First-principles data

* K₄TlInCl₆ [C2/m]: N12-SX mixing energy relative to K₂TlCl₃ and K₂InCl₃ in the Immm structure -0.030 meV atom⁻¹